Relaxed structures from a DFT study of the reaction Br* + H* → HBr(g) (recombinative desorption) at two top atoms that face each other across a trough (Ge-Br and Ge-H) on otherwise H-covered Ge(110)

They can include metastable forms and reference structures, such as a clean host or a free molecule. Learned potentials proposed many of the starting structures, and made any amorphous part.

A slab (BrGe60H23), relaxed in r2SCAN+rVV10 with the first 24 atoms held:
84
Lattice="12.0007 0 0 0 11.3144 0 0 0 25" pbc="T T F"
H 0 0.889 6
H 4 0.889 6
H 8.001 0.889 6
H 2 3.354 6
H 6 3.354 6
H 10.001 3.354 6
H 0 6.546 6
H 4 6.546 6
H 8.001 6.546 6
H 2 9.011 6
H 6 9.011 6
H 10.001 9.011 6
Ge 0 0 7.257
Ge 4 0 7.257
Ge 8.001 0 7.257
Ge 2 4.243 7.257
Ge 6 4.243 7.257
Ge 10.001 4.243 7.257
Ge 0 5.657 7.257
Ge 4 5.657 7.257
Ge 8.001 5.657 7.257
Ge 2 9.9 7.257
Ge 6 9.9 7.257
Ge 10.001 9.9 7.257
Ge 0 1.415 9.235
Ge 4 1.413 9.238
Ge 8 1.415 9.235
Ge 2.001 2.827 9.236
Ge 5.999 2.827 9.236
Ge 10 2.829 9.236
Ge 0.002 7.073 9.235
Ge 4 7.075 9.235
Ge 7.998 7.073 9.235
Ge 2 8.486 9.238
Ge 6 8.486 9.238
Ge 10.001 8.481 9.234
Ge 2 4.244 11.227
Ge 6 4.244 11.227
Ge 10 4.251 11.222
Ge 0.002 5.662 11.229
Ge 4 5.661 11.23
Ge 7.998 5.662 11.229
Ge 1.999 9.896 11.235
Ge 6 9.896 11.235
Ge 10 9.891 11.226
Ge 4 11.311 11.23
Ge 8.003 11.309 11.222
Ge 11.997 11.31 11.222
Ge 4 1.401 13.228
Ge 8.012 1.415 13.206
Ge 11.988 1.416 13.206
Ge 1.997 2.812 13.206
Ge 6.004 2.812 13.206
Ge 10 2.841 13.212
Ge 0 7.071 13.227
Ge 4 7.093 13.222
Ge 8 7.072 13.227
Ge 1.991 8.496 13.243
Ge 6.008 8.496 13.243
Ge 10 8.487 13.227
Ge 4 5.568 15.131
Ge 8.007 0.005 15.183
Ge 11.994 0.006 15.184
Ge 1.972 4.227 15.188
Ge 6.028 4.227 15.188
Ge 10 4.257 15.195
Ge 8.002 5.643 15.2
Ge 11.998 5.643 15.201
Ge 1.985 9.932 15.213
Ge 6.015 9.933 15.213
Ge 10 9.929 15.192
Ge 3.999 11.296 15.21
H 8.019 0.913 16.428
H 11.981 0.913 16.429
H 2.005 3.346 16.45
H 5.995 3.346 16.449
H 10 3.353 16.442
H 10 9.038 16.448
H 4 0.895 16.45
H 0.01 6.531 16.457
H 7.99 6.531 16.457
H 1.938 9.051 16.468
H 6.061 9.051 16.469
Br 3.999 6.836 17.124
